Simulation summary

amorphous AlF3 model, ligand transfer F* + Hacac → acac* + HF, which hands acac to a top Al atom (originally bonded to 5 F), 1.39 nm^2 surface supercell | rev-vdW-DF2//r2SCAN+rVV10 (remark: r2SCAN+rVV10 missed its lab check on barriers; a higher saddle may lie on the way; a lower path may exist; one site of one small amorphous model; the barrier may be largely the molecule's release from another site) | activation barrier (from the adsorbed state): 1.52 eV | transition-state energy (relative to the separated reactants): -0.41 eV | reverse barrier (from the adsorbed products): 0.57 eV
amorphous Ga-Zn oxide (Ga:Zn = 1:2), Zn atom (bonded to 4 O at 1.94 to 2.11 Å), defect-free, quenched sample 7 | HSE06 on r2SCAN geometries (remark: such values missed their lab check; a learned potential made the glass) | quadrupole coupling C_Q of ⁶⁷Zn: 31.0 MHz
CuAu-I ordered In0.5Ga0.5As, C–C complex (C_As–C_As), ordered phase of the alloy, minimum-energy defect configuration at each q | hybrid DFT (HSE06) (remark: the pair may not be bound; a charge isn't stable at this strain; not checked against measurements) | transition level above the valence band top at a hydrostatic volume change of +1.5% (+2/-2): 0.556 eV | transition level above the valence band top at +2% biaxial strain in the (001) plane (+2/-2): 0.626 eV
Ru(chd)(CO)3 adsorbed on Al-terminated RuAl(100) precovered with 22.3 Ru per nm², 1.61 nm² cell, chd: 1,3-cyclohexadiene | rev-vdW-DF2 (remark: the surface itself rearranges; the layer rearranges into a higher form than its reference, and a lower one may exist; an adsorbate's ring lies on the surface, and has nearly left its metal; it may split as it lands; the search may have missed a lower arrangement of the layer) | shortest bond from adsorbate Ru to surface Ru: 2.65 Å | shortest bond from adsorbate C to surface Ru: 1.97 Å | shortest bond from adsorbate H to surface Ru: 1.80 Å | shortest bond from adsorbate O to surface Ru: 2.26 Å | longest C-C bond length within the adsorbate: 1.52 Å | longest Ru-C bond length within the adsorbate: 2.26 Å
reactant complex of the gas-phase abstraction Rh(MeCp)(chd) + F → Rh(cyclo[CH2CHCHCHCHCH])(MeCp) + HF, doublet; chd: 1,3-cyclohexadiene | PBE0-D3(BJ)//ωB97X-D3(BJ) (remark: not checked against measurements) | enthalpy at 298 K relative to the separated reactants: -229.8 kJ/mol
ferroelectric orthorhombic hafnia, Mg–N complex (Mg_Hf–N_O), charge +2, at a 3-fold site of O, C1 symmetry, local vibrational mode: the highest of 2 | RPBE at r2SCAN's lattice (remark: its lab check passed, but had no case like this) | harmonic wavenumber: 1091 cm-1
short-circuited Ru(0001)/HfO2(111)/Ru(0001) capacitor with a polar Pca2_1 film, 6 cation planes thick, hcp Ru strained to fit the film, abrupt single-domain model, polarization counted from cubic fluorite, with 1/2 O added for each outermost cation at its top interface | RPBE on r2SCAN+rVV10 geometries (remark: not checked against measurements) | difference between the polarities in the two interfaces' mean electron barrier (polarized up minus down): 0.00 eV | energy difference between the polarities (polarized up minus down): -0.48 J/m²
ZnTe (F-43m) at a substitutional Li doping level of 2.8×10²⁰ cm⁻³ (Zn-site dopant fraction x = 1.56%), regular array of uncharged dopant atoms, r2SCAN+rVV10-optimized cell of the undoped host, spin-orbit effects omitted | LAK on r2SCAN geometries (remark: not checked against measurements) | Fermi level below the valence band edge (undoped host with as many holes in jellium): 0.102 eV
Ga7AlAs8 (space group F-43m), interstitial W, an ordered alloy | hybrid DFT (HSE06) (remark: a lower state may be missing; this method missed its lab check on levels) | zero phonon line (hole capture at charge 0): 0.91 eV | relaxation energy (hole capture at charge 0): 0.17 eV | mean phonon energy (hole capture at charge 0): 22 meV | lower bound on the Huang Rhys factor (hole capture at charge 0): 7.4 | classical barrier to nonradiative capture (hole capture at charge 0): 0.85 eV | emission peak if radiative (hole capture at charge 0): 0.75 eV
clean α-Al2O3(1-102) surface, etch step *AlCl2 + HCl(g) → *AlCl2-Cl + H (on 1 Cl) (HCl splitting its H-Cl bond; once the site has reacted with 2 HCl), supercell cross-section 1.22 nm² | r2SCAN+rVV10 | zero-point correction to the activation barrier (from the adsorbed state): -0.05 eV | zero-point correction to the transition-state energy (relative to the separated reactants): 0.00 eV | zero-point correction to the adsorption energy before reaction: 0.04 eV
diffusion of the interstitial H in bulk WC-type TaN | DFT (PBEsol) (remark: not checked against measurements) | migration barrier: 1.67 eV
O diffusion along the coincidence interface of Cu(111) with two sheets of graphene, commensurate 12:13 surface cells, θ = 16.1°, ε(graphene) = -1.5%, -1.5% | RPBE+D4 (remark: the same calculation in r2SCAN missed its lab check; an idealized interface) | activation energy including any defect formation (along [-101]): 0.37 eV | activation energy including any defect formation (along [1-21]): 0.37 eV | activation energy in the easiest direction minus the bulk's: -0.21 eV | activation energy in the easiest direction minus the bulk's, plus the segregation energy: -2.15 eV
bare rutile TiO2(110), ordered monolayer of the carboxylic acid C12H24O3 (R-COOH → RCOO* + H*, R = 11-hydroxyundecyl, H* on a surface anion), 3.49 molecules per nm², 2 per cell | r2SCAN+rVV10 on rev-vdW-DF2 geometries (remark: this kind of calculation missed its lab check; sensitive to the slab's thickness; such changes were mostly too negative) | change in work function on coating (the step in the vacuum level, with no band bending): -1.03 eV
ruthenium metal (space group P63/mmc, hexagonal), randomly distributed W_Ru substitutional defects, 12.0 defects per 100 lattice sites, static lattice, directionally averaged | LDA + Kubo-Greenwood on PBEsol geometries | residual resistivity: 18.3 μΩ cm | residual resistivity per defect concentration: 1.5 μΩ cm per % of sites
monoclinic-phase ZrO2(-111) without adsorbates, recoil ejection of Zr from the surface, individual trajectory of zirconium recoiling perpendicularly outward from 0.90 Å below the slab's highest atom, initial kinetic energy 18.23 eV, 6 Zr–O bonds to the surface, 0 K, 1.33 nm² cell | r2SCAN molecular dynamics | angle of its flight from the normal (as the ZrO2 comes clear): 33 degrees | kinetic energy of its lateral motion (as the ZrO2 comes clear): 0.33 eV | kinetic energy of its rotation and vibration (as the ZrO2 comes clear): 1.29 eV | kinetic energy of the slab (as the ZrO2 comes clear): 2.48 eV | largest displacement in the slab (as the ZrO2 comes clear): 0.86 Å
(0001)-oriented wurtzite-type Al0.86Sc0.14N between Ti(0001) electrodes at zero bias, 8 cation planes across the film, ordered cation sublattice with zigzag chains of the minority species, film's in-plane lattice imposed on hcp Ti, no domain walls | PBEsol on r2SCAN+rVV10 geometries (remark: the same calculation in r2SCAN+rVV10 missed its lab check; an interface reacted; includes any change in the interface's bonding) | change in the electron barrier on polarization switching (pointing away from the electrode minus toward it): -1.00 eV
rhodium aluminide (space group Pm-3m, cubic), Ni diffusion by exchange with a vacancy, substitutional on the Al site, paired with V_Al | optB86b-vdW on r2SCAN geometries (remark: not checked against measurements; activation energies built on it missed their lab check) | migration barrier (in all three dimensions): 2.72 eV | top of the highest hop in which the guest moves (above the lowest guest-vacancy pair): 2.72 eV
BF3 adsorbate on the clean (111) surface of platinum, 0.94 intact molecules per nm² | vdW-DF2 (remark: the same calculation in r2SCAN+rVV10 missed its lab check) | adsorption energy (negative if bound): -0.21 eV
glassy SiO_x at x = 1.75 (Si40O70 structural model), reaction Si-Si + NH3 → Si-NH2 + H-Si of one molecule with one Si-Si bond, IS with molecule adjacent, typical 2.31 Å Si–Si bond with attacked Si (3 O, 1 Si) and leaving Si (3 O, 1 Si, angles to the bond 104°, 112°, 113°) | r2SCAN+rVV10 (remark: the glass is a bond-switching model; other bonds change too) | distance from the attacked Si to the leaving Si: 2.29 Å | distance from the attacked Si to the molecule's N: 3.06 Å | distance from the molecule's N to the transferred H: 1.02 Å | distance from the leaving Si to the transferred H: 6.12 Å
uncharged aqueous species [Ru(H2PO4)3(H2O)3], octahedral, doublet, ligand bound by 3 phosphoryl O, protonated at phosphoryl O ×6; ligand, in any protonation state: phosphate | ωB97M-V/SMD//B3LYP-D4 with no outer waters | intrinsic atomic orbital charge on Ru: 1.37 e | mean intrinsic atomic orbital charge per H2PO4 ligand: -0.65 e | mean intrinsic atomic orbital charge per water ligand: 0.19 e | intrinsic atomic orbital charge on the most positive H: 0.448 e | spin population on Ru: 0.91
H_i beneath the ferromagnetic Co(0001) surface, hydrogen overlayer of 10.5 atoms/nm² (5 per cell), most loosely bound atom at its most stable interstitial site 2.15–4.3 Å deep, others left adsorbed | rev-vdW-DF2 (remark: this method missed its lab check on pure metals) | energy relative to H on the surface: 0.60 eV
a-In–Ga–Zn–O with cation ratio In:Ga:Zn = 10:1:1, Ga atom (neighbours O at 1.83, 1.85 and 1.87 Å; H at 1.64 Å; nearest metal Ga at 2.98 Å; 1.64 Å from the defect) at an O vacancy holding two H (charge +2; as one H on metal and a hydroxyl; the missing O was bonded to 2 Ga and 1 Zn; nearest metals Ga at 1.8 Å, Zn at 1.9 Å, Ga at 2.8 Å, Ga at 3.2 Å and In at 3.5 Å) | DFT (r2SCAN) (remark: not checked against measurements; a learned potential made the glass; without the cell's charged background, about 0.2 eV higher per unit of positive charge; with the core hole its sign may differ) | initial-state Ga 1s binding-energy shift (relative to its element's mean in the defect-free film): 0.15 eV | initial-state Ga 1s binding-energy shift (relative to the same atom without the defect): 0.23 eV
gallium(III) phosphide, Pt-on-Ga substitution (Pt_Ga), charge -2, spin 1/2, about Cs symmetry, nucleus: P with 3 Ga at 2.31 to 2.32 Å and 1 Pt at 2.33 Å, 2.33 Å from the atom with the most spin | r2SCAN on HSE06 geometries | net spin on the atom (in its Voronoi cell): 0.022 electrons
solid Ni(C12H28NP2SeTe)2 (C12H28NP2SeTe has SMILES CC(C)P(=[Se])(N=P([Te-])(C(C)C)C(C)C)C(C)C), molecular crystal in the P-1 structure, primitive cell of 1 formula unit | rev-vdW-DF2 (remark: this method missed its lab check on differences between like compounds; melting and decomposition are ignored; this method overstates metal-organics' vapor pressures, on average over tenfold; a very soft mode may overstate the entropy and pressure; this functional's sublimation energies depend on the pseudopotentials) | log10 of the vapor pressure in Pa (300 °C): 0.2 | log10 of the vapor pressure in Pa (350 °C): 1.8
a-In–Ga–Zn–O with cation ratio In:Ga:Zn = 3:2:1, In atom (with a share of the trapped electrons; neighbours O at 2.08, 2.28, 2.34 and 2.40 Å; nearest metal Ga at 2.79 Å; 4.92 Å from the defect) at interstitial H (charge -1; as a hydroxyl; nearest metals Ga at 2.3 Å, Ga at 2.6 Å, Zn at 2.6 Å, Ga at 2.7 Å and In at 2.9 Å) | LAK on r2SCAN geometries (remark: such values missed their lab check, which had only other elements; a learned potential made the glass; it may ionize in a larger cell; metals trap two of the electrons, and in HSE06 such forms are almost never as stable as charge +1) | quadrupole coupling C_Q of ¹¹⁵In: -310 MHz | field-gradient asymmetry η: 0.60
gallium(III) nitride, Al–Ca complex (Al_Ga–Ca_Ga), q = +1, S = 1, approximate C1 symmetry | PBEsol on HSE06 geometries | net spin on all the Al atoms: 0.00 electrons | net spin on all the Ca atoms: 0.06 electrons | net spin on all the Ga atoms: 0.00 electrons | net spin on all the N atoms: 1.94 electrons
a shorted capacitor of polar (Pca21) Hf0.5Zr0.5O2 (001) between RuAl(110) electrodes, 8 cation planes thick, ordered alloy, CsCl-type RuAl strained to fit the film, abrupt single-domain model, polarization counted from cubic fluorite, with 1 O removed for each outermost cation at its top interface, polarized toward the top interface, at the interface that the polarization points away from | r2SCAN+rVV10 (remark: not checked against measurements) | areal density of contacts from the film's O to the electrode's Al: 7.6 per nm² | shortest length of contacts from the film's O to the electrode's Al: 1.83 Å | mean length of contacts from the film's O to the electrode's Al: 1.87 Å | areal density of contacts from the film's O to the electrode's Ru: 11.4 per nm² | shortest length of contacts from the film's O to the electrode's Ru: 2.13 Å | mean length of contacts from the film's O to the electrode's Ru: 2.23 Å
the gas-phase oxidative addition Cu(acac) + CH3CH2I → Cu(C2H5)(acac)I, acac: acetylacetonate | r2SCAN-D4//ωB97X-D3(BJ) (remark: the same calculation in ωB97M-V missed its lab check on transition metals' reaction enthalpies) | reaction enthalpy at 298 K: -130.7 kJ/mol
decomposition Mo((CH3)3CN)2(N(CH3)2)2(a) → Mo((CH3)3CN)2(CH3NCH2)(N(CH3)2)(a) + H(a) on pre-covered Mo(110), 9.1 CO nm⁻², cell cross-section 1.75 nm^2 | rev-vdW-DF2 | C-H distance in the transition state (breaking bond): 1.57 Å | magnitude of the transition state's imaginary frequency (rigid slab): 503 cm-1 | net Bader charge on the adsorbate in the transition state: 0.42 e | zero-point correction to the forward barrier: -0.12 eV
ruthenium monosilicide (space group Pm-3m, cubic), interstitial Na diffusion | DFT (r2SCAN) | magnetic moment of Na (in the lowest state): 0 μB | relaxation volume (in the lowest state): 26.9 Å³ | shortest Na-Ru distance (in the lowest state): 2.64 Å | shortest Na-Si distance (in the lowest state): 2.72 Å
amorphous In-Ga oxide (In:Ga = 1:1), Ga atom (neighbours O at 1.84, 1.86 and 1.92 Å; H at 1.57 Å; nearest metal Ga at 3.25 Å; 1.57 Å from the defect) at an O vacancy holding one H (charge 0; as H on metal; the missing O was bonded to 3 In and 1 Ga; nearest metals Ga at 2.1 Å, In at 2.5 Å, In at 2.7 Å, In at 3.2 Å and In at 3.2 Å) | DFT (r2SCAN) (remark: not checked against measurements; a learned potential made the glass; this method's Ga and In couplings were 30 to 70% too small in two measured radicals; the isotropic part lacks core polarization; this form is never the stable one in HSE06) | isotropic ⁶⁹Ga hyperfine coupling: 106 MHz | principal ⁶⁹Ga hyperfine value (smallest in size): 99.0 MHz | principal ⁶⁹Ga hyperfine value (middle in size): 100 MHz | principal ⁶⁹Ga hyperfine value (largest in size): 119 MHz
gas-phase ligand exchange MoHCp(CO)3 + SiH2Cl2 → MoCpCl(CO)3 + SiH3Cl | transition-state theory with Eckart tunneling on r2SCAN-D4//ωB97X-D3(BJ) (remark: not checked against measurements; part of the path wasn't followed, so the barrier may be higher) | log10 of the rate constant in cm³ molecule⁻¹ s⁻¹ (100 °C, high-pressure limit): -37.8 | log10 of the rate constant in cm³ molecule⁻¹ s⁻¹ (200 °C, high-pressure limit): -33.0 | log10 of the rate constant in cm³ molecule⁻¹ s⁻¹ (300 °C, high-pressure limit): -29.8 | log10 of the rate constant in cm³ molecule⁻¹ s⁻¹ (400 °C, high-pressure limit): -27.6